Calculated properties

When a Ba-for-Zn substitution (Ba$_\text{Zn}$) in ZnO (zinc(II) oxide) (neutral charge state) is calculated with DFT-r2SCAN, the on-site force constant of Ba along the softest direction is 10.8 eV/Å², the on-site force constant of Ba along the intermediate principal axis is 11.1 eV/Å² and the largest eigenvalue of the on-site force-constant matrix of Ba is 11.1 eV/Å².
When a Ca-for-Al substitution (Ca$_\text{Al}$) in luzonite Ga$_{0.75}$Al$_{0.25}$As (chemically ordered alloy, elemental reservoirs (Δμ$_i$ = 0 for all species)) is calculated with DFT-HSE06 (remark: not converged with the cell's size; not checked against measurements), the E$_f$(q = 0, E$_F$ = E$_{VBM}$) is 1.53 eV.
When a 2-atom Zn cluster on Si(100)-(2×1):H with one H on each dimer atom (most stable structure located, not reacted with the substrate) is calculated with DFT-PBEsol (remark: the same calculation in r2SCAN+rVV10 missed its lab check), the E$_b$/n relative to isolated adatoms (positive = attractive) is 0.12 eV, the dissociation energy for loss of one atom as an isolated adatom is 0.24 eV, the energy per atom relative to the bulk metal is 1.09 eV and the average binding energy per atom of the supported cluster, free-atom reference (positive = bound) is 0.49 eV.
We ran harmonic transition-state theory on rev-vdW-DF2 on the reaction Ni(tmeda)(CH3)Cl* → Ni(tmeda)Cl* + CH3* on Al-terminated Ni2Al3(10-11) (tmeda: tetramethylethylenediamine) (remark: this method missed its lab check on barriers) and found that its log10 k$_b$ (s⁻¹ per site, unit coverages) at 300 °C is 2.6.
When gaseous BMe2(OPh) (name: dimethyl(phenoxy)borane) is calculated with G0W0@ωB97X-D3(BJ)//ωB97X-D3(BJ), the E$_B$ of occupied level 13 (numbered from the HOMO, degenerate levels grouped) is 15.6 eV, the E$_B$ of occupied level 14 (numbered from the HOMO, degenerate levels grouped) is 16.8 eV, the E$_B$ of occupied level 15 (numbered from the HOMO, degenerate levels grouped) is 18.1 eV, the E$_B$ of occupied level 16 (numbered from the HOMO, degenerate levels grouped) is 19.9 eV and the E$_B$ of occupied level 17 (numbered from the HOMO, degenerate levels grouped) is 20.0 eV.
When the antipolar Pbca phase of HfO$_2$ with Al substituted on 12.5% of the cation sites and 3.12% of the O sites vacant for charge compensation (film constrained in plane to the (001) net of the polar phase, biaxially strained by -2%, own lowest-energy orientation, alloy modeled by one Hf$_{28}$Al$_4$O$_{62}$ SQS) is calculated with DFT-r2SCAN (remark: not checked against measurements), the shortest edge length of the pseudo-cubic unit cell is 4.883 Å, the intermediate-length cell edge in the pseudocubic setting is 5.064 Å and the longest pseudocubic axis is 5.172 Å.
We ran LAK on r2SCAN geometries on an O atom (bonded to 1 Ga and 2 Zn; 3.23 Å from the defect) at an O vacancy holding one H (charge -1; as H on metal; the missing O was bonded to 1 Ga and 2 Zn; nearest metals Zn at 1.4 Å, Ga at 1.8 Å, Zn at 2.0 Å, Zn at 3.4 Å and In at 3.6 Å) in amorphous 1:1:4 indium-gallium-zinc oxide (remark: such values missed their lab check; a learned potential made the glass; it may ionize in a larger cell; metals trap two of the electrons, and in HSE06 such forms are almost never as stable as charge +1) and found that its NQCC C_Q for ¹⁷O is 5.20 MHz.
When V_Si near the interface of SiO$_2$ on the polar faces of 4H-SiC (0.7 Å deep in 4H-SiC, interface 1, Si-face (0001) 4H-SiC/SiO$_2$) is calculated with TASK (remark: one site in one model; shallow levels aren't counted; the defect moves or rebonds away from this site; includes a wider rearrangement of the stack), the lowest-formation-energy charge state with the Fermi level at the valence band edge of 4H-SiC is 2 e and the stable defect charge in the n-type limit (E$_F$ = E$_{CBM}$) of 4H-SiC is -3 e.
We ran r2SCAN+rVV10 on layered hexagonal (held flat) Al0.67Sc0.33N with Ti on 8.33% of the cation sites and C on 8.33% of the anion sites (stress-free, one quasi-random Al28Sc16Ti4C4N44 cell) and found that its V/N$_{cation}$ is 22.26 Å3 and its c-to-a ratio is 1.250.
We ran LDA on r2SCAN+rVV10 geometries on a shorted capacitor of wurtzite Zn0.67Mg0.33O (0001) between Al-ended RhAl(001) electrodes (8 cation planes thick, ordered alloy with zigzag chains of the rarer cation, CsCl-type RhAl strained to fit the film, single domain) (remark: not checked against measurements; the electrode is strained by up to 5.8%; an interface reacted; a band edge is near the Fermi level in r2SCAN+rVV10, so carriers may spill into the film) and found that its internal electric field along the film normal (positive along the polarization) is 2.9 MV/cm.
When an S atom (bonded to H and C, and to Si of the surface) of intact adsorbed EtSH on bare β-Si3N4(10-10) (coverage 0.76 per nm²) is calculated with HSE06 ΔSCF on r2SCAN+rVV10 geometries (remark: not checked against measurements), the S 2p3/2 core-level shift relative to S bonded to H and C in gas-phase ethanethiol is 2.11 eV.
When a surface O atom (bonded to Ir, and to S of the adsorbate; 0.9 Å above the adsorbate-free surface's top heavy atom) beside reacted SOCl2 (split into ClOS (on Ir and O) and Cl (on Ir)) on Ir(111)-(2×2)-O (θ = 1/4, fcc sites) (surface concentration Γ = 0.98 nm⁻²) is calculated with RPBE ΔSCF on r2SCAN+rVV10 geometries (remark: other products may be lower), the O 1s binding energy (referenced to the Fermi level, calibrated to one measured line) is 530.81 eV.
We ran r2SCAN+rVV10 on RuO$_4$/In$_{0.5}$Ga$_{0.5}$As(110), clean surface (not dissociated, surface concentration 0.69E14 cm-2) (remark: the alloy is an ordered stand-in; a bond of the surface opens) and found that its surface deformation energy is 4.23 eV, its molecular deformation energy on adsorption is 4.96 eV, its E$_{int}$ between the deformed adsorbate and surface is -12.16 eV, its nonlocal correlation contribution to the adsorption energy (dispersion) is -0.38 eV, its ZPE change on adsorption is 0.01 eV and its highest adsorbate harmonic frequency is 1010 cm^-1.
We ran ωB97X-D3(BJ) on the gas-phase ligand exchange via proton transfer MoF₅ + (CH₃)₂NNH₂ → Mo(CH₃N(CH₃)NH)F₄ + HF and found that its ΔS‡ (298 K, 1 bar, doublet path, vs. separated reactants) is -205.8 J/(mol K) and its ΔZPE‡ (doublet, relative to separated reactants) is -0.8 kJ/mol.
When a Ga atom (bonded to 4 O; to 5 O without the defect; 3.18 Å from the defect) at an O vacancy holding one H (charge -1; as H on metal; the missing O was bonded to 1 In and 2 Ga; nearest metals In at 1.7 Å, Ga at 1.9 Å, Ga at 2.4 Å, In at 3.2 Å and Ga at 3.4 Å) in amorphous In-Ga oxide (In:Ga = 2:1) is calculated with LAK on r2SCAN geometries (remark: such values missed their lab check; a learned potential made the glass; it may ionize in a larger cell; metals trap two of the electrons, and in HSE06 such forms are almost never as stable as charge +1; the sign means little, as η is near 1), the ⁷¹Ga quadrupole coupling C_Q (eQV_zz/h) is -19.0 MHz.
We ran HSE06 on r2SCAN geometries on an O atom (bonded to 1 In and 2 Zn at 1.88 to 2.10 Å) in amorphous ternary oxide containing indium and zinc in a mole ratio of 1 to 3 (undefected host, quenched structure no. 6) (remark: such values missed their lab check; a learned potential made the glass) and found that its NQCC C_Q for ¹⁷O is 2.98 MHz.